Formula  System  Method  Remark  Result
pristine m-HfO$_{2}$(-111)  ordered monolayer of the phosphonic acid C8H19O3P (R-PO(OH)2 → RPO3H* + H*, R = octyl, H* on a surface anion)  optB88-vdW on rev-vdW-DF2 geometries  this kind of calculation missed its lab check; at one density or more, a proton has passed between the heads, so the equation gives their average form; at one density or more, protons moved, so the layer isn't quite the equation's product  coverage Γ with the lowest energy per adsorbed molecule (2.29 or 4.58) 2.29 molecules/nm²
unmodified copper (111)  ordered monolayer of the carboxylic acid C13H10O2 (R-COOH → RCOO* + ½ H2, R = biphenyl-4-yl)  rev-vdW-DF2  this kind of calculation missed its lab check  surface density that minimises the energy per adsorbed molecule (3.64, 4.55 and 5.21 compared) 4.55 molecules/nm²